{"formula": "the gas-phase abstraction Ir(acac)(CO)2 + NH2 → Ir(CH3C(O)CHC(CH2)O)(CO)2 + NH3", "case": "acac: acetylacetonate", "xc": "ωB97M-V//ωB97X-D3(BJ)", "remark": "this method missed its lab check on activation energies", "activation enthalpy ΔH‡ at 298 K for the doublet pathway from isolated reactants [kJ mol⁻¹]": 28.1}
{"formula": "the gas-phase reaction TaCl4(OiPr) → TaCl4(OH) + propene", "xc": "CCSD(T)//PBE0-D3(BJ)", "remark": "not checked against measurements", "one-step enthalpy of the transition state relative to the reactants at 298 K [kJ mol⁻¹]": 156.0}
{"formula": "gas-phase oxidative addition WCp2 + SiH2Cl2 → WH(SiHCl2)Cp2", "xc": "PBE0-D3(BJ)//ωB97X-D3(BJ)", "remark": "the same calculation in ωB97M-V missed its lab check on activation energies; spin-contaminated; strong spin-orbit coupling is left out", "ΔH‡ (298 K, singlet path, vs. separated reactants) [kJ mol⁻¹]": 8.0}
{"formula": "the gas-phase reaction GeMe3(iPr) → GeHMe3 + propene", "xc": "ωB97M(2)//PBE0-D3(BJ)", "remark": "not checked against measurements", "one-step enthalpy of the transition state relative to the reactants at 298 K [kJ mol⁻¹]": 402.5}
{"formula": "the gas-phase protolysis Ni(CH2CHCH2)Cp + HCOOH → Ni(CH2CHCH2)(HCOO) + CpH", "xc": "ωB97M-V//ωB97X-D3(BJ)", "remark": "this method missed its lab check on activation energies; part of the path wasn't followed, so the barrier may be higher", "ΔH‡ (298 K, singlet path, vs. separated reactants) [kJ mol⁻¹]": 59.1}
{"formula": "gas-phase reaction GeMe3(NiPr2) → GeMe3(NHiPr) + propene", "xc": "CCSD(T)//PBE0-D3(BJ)", "remark": "not checked against measurements", "one-step enthalpy of the transition state relative to the reactants at 298 K [kJ mol⁻¹]": 262.9}
{"formula": "gas-phase proton-transfer reaction MoCl4 + CH3OH → Mo(CH3O)Cl3 + HCl", "xc": "r²SCAN-D4//ωB97X-D3(BJ)", "remark": "the same calculation in ωB97M-V missed its lab check on activation energies; the saddle lies below the separated products", "ΔH‡(298 K) relative to separated reactants on the triplet surface [kJ mol⁻¹]": -9.5}
{"formula": "gas-phase reaction Ag(NEtMe) → AgH + MeN=CHMe", "xc": "CCSD(T)//PBE0-D3(BJ)", "remark": "not checked against measurements", "one-step enthalpy of the transition state relative to the reactants at 298 K [kJ mol⁻¹]": 150.1}
{"formula": "gas-phase reaction BMe2(OEt) → BMe2(OH) + C2H4", "xc": "PBE0-D3(BJ)", "remark": "not checked against measurements", "one-step enthalpy of the transition state relative to the reactants at 298 K [kJ mol⁻¹]": 262.3, "entropy of activation at 298 K and 1 bar (one step) [J/(mol K)]": 8}
{"formula": "gas-phase reaction Hf(CH3)2Cp2 → Hf(CH2)Cp2 + CH4", "xc": "PBE0-D3(BJ)", "remark": "the same calculation in ωB97M-V missed its lab check on main-group barriers; the saddle lies below the separated products", "Eyring activation enthalpy at 298 K (single step) [kJ mol⁻¹]": 168.0, "activation entropy at 298 K and 1 bar (one step) [J/(mol K)]": -18}
{"formula": "the gas-phase reaction Ta(NtBu)(NEt2)3 + H2 → Ta(NtBu)H(NEt2)2 + HNEt2", "xc": "r²SCAN-D4//PBE0-D3(BJ)", "remark": "not checked against measurements", "ΔH^‡ at 298 K for one step, referenced to isolated reactants [kJ mol⁻¹]": 100.0}
{"formula": "gas-phase reaction SiH3(NiPr2) → SiH2 + HNiPr2", "xc": "PBE0-D3(BJ)", "remark": "not checked against measurements; the saddle lies below the separated products", "one-step enthalpy of the transition state relative to the reactants at 298 K [kJ mol⁻¹]": 257.9, "entropy of activation at 298 K and 1 bar (one step) [J/(mol K)]": -7}
{"formula": "abstraction WO2Cl2(g) + H(g) → WO2Cl(g) + HCl(g)", "xc": "ωB97M-V//ωB97X-D3(BJ)", "remark": "this method missed its lab check on activation energies; strong spin-orbit coupling is left out", "activation enthalpy ΔH‡ at 298 K for the doublet pathway from isolated reactants [kJ mol⁻¹]": 11.0}
{"formula": "gas-phase reaction SeH(iBu) → SeH2 + Me2C=CH2", "xc": "ωB97M-V//PBE0-D3(BJ)", "remark": "not checked against measurements", "one-step enthalpy of the transition state relative to the reactants at 298 K [kJ mol⁻¹]": 272.7, "single-step Gibbs free energy barrier at 298 K and 1 bar [kJ mol⁻¹]": 268, "single-step Gibbs free energy barrier at 500 K and 1 bar [kJ mol⁻¹]": 265, "single-step Gibbs free energy barrier at 700 K and 1 bar [kJ mol⁻¹]": 262}
{"formula": "gas-phase reaction Al(iPr-amd)Cl2 → AlHCl2 + CH3CH(CH3)NC(CH3)NC(CH3)CH3", "case": "iPr-amd: N,N'-diisopropylacetamidinate", "xc": "ωB97M(2)//PBE0-D3(BJ)", "remark": "the same calculation in ωB97M-V missed its lab check on main-group barriers; the saddle lies below the separated products; a bond opens before this saddle, over an unknown barrier", "Eyring activation enthalpy at 298 K (single step) [kJ mol⁻¹]": 188.9}
{"formula": "the gas-phase protolysis RuCl4 + CH3OH → Ru(CH3O)Cl3 + HCl", "xc": "r²SCAN-D4//ωB97X-D3(BJ)", "remark": "the same calculation in ωB97M-V missed its lab check on activation energies; the saddle lies below the separated products; a ground state's spin is unsure", "ΔH‡ (298 K, singlet path, vs. separated reactants) [kJ mol⁻¹]": 5.2}
{"formula": "gas-phase reaction In(NMe2)3 → InH(NMe2)2 + MeN=CH2", "xc": "ωB97M-V//PBE0-D3(BJ)", "remark": "not checked against measurements", "one-step enthalpy of the transition state relative to the reactants at 298 K [kJ mol⁻¹]": 161.2, "single-step Gibbs free energy barrier at 298 K and 1 bar [kJ mol⁻¹]": 163, "single-step Gibbs free energy barrier at 500 K and 1 bar [kJ mol⁻¹]": 163, "single-step Gibbs free energy barrier at 700 K and 1 bar [kJ mol⁻¹]": 163}
{"formula": "gas-phase reaction Zn(C2H5)(dmap) → Zn(C2H5)(CH3) + CH3N(CH3)CH2CHO", "case": "dmap: 1-dimethylamino-2-propoxide", "xc": "r²SCAN+rVV10//PBE0-D3(BJ)", "remark": "the same calculation in ωB97M-V missed its lab check on main-group barriers", "Eyring activation enthalpy at 298 K (single step) [kJ mol⁻¹]": 182.2}
{"formula": "gas-phase reaction SiH2(NHtBu)2 → SiH2(NH2)(NHtBu) + Me2C=CH2", "xc": "PBE0-D3(BJ)", "remark": "not checked against measurements", "one-step enthalpy of the transition state relative to the reactants at 298 K [kJ mol⁻¹]": 293.2, "entropy of activation at 298 K and 1 bar (one step) [J/(mol K)]": -4}
{"formula": "gas-phase reaction Hf(NMe2)3(NEt2) → HfH(NMe2)3 + EtN=CHMe", "xc": "CCSD(T)//PBE0-D3(BJ)", "remark": "not checked against measurements; the saddle lies below the separated products", "one-step enthalpy of the transition state relative to the reactants at 298 K [kJ mol⁻¹]": 159.8}
{"formula": "the gas-phase protolysis GeCl4 + N2H4 → GeCl3NHNH2 + HCl", "xc": "CCSD(T)//ωB97X-D3(BJ)", "remark": "the same calculation in ωB97M-V missed its lab check on activation energies; its basis overbinds saddles with such heavy atoms, so the barrier is probably too low", "ΔH‡ (298 K, singlet path, vs. separated reactants) [kJ mol⁻¹]": 49.5}
{"formula": "gas-phase reaction SnH3(NHtBu) → SnH3(NH2) + Me2C=CH2", "xc": "PBE0-D3(BJ)", "remark": "not checked against measurements", "one-step enthalpy of the transition state relative to the reactants at 298 K [kJ mol⁻¹]": 258.9, "entropy of activation at 298 K and 1 bar (one step) [J/(mol K)]": 2}
{"formula": "gas-phase reaction GaEt3 + H2S → GaEt2(SH) + C2H6", "xc": "PBE0-D3(BJ)", "remark": "not checked against measurements; the barrier from the reactants' complex may be much higher", "ΔH^‡ at 298 K for one step, referenced to isolated reactants [kJ mol⁻¹]": 21.6, "entropic term ΔS‡ of the one-step barrier at 298 K and 1 bar, measured from separated reactants [J/(mol K)]": -153}
{"formula": "the gas-phase reaction ZnCl(OtBu) → ZnCl(OH) + Me2C=CH2", "xc": "r²SCAN-D4//PBE0-D3(BJ)", "remark": "not checked against measurements", "one-step enthalpy of the transition state relative to the reactants at 298 K [kJ mol⁻¹]": 218.1}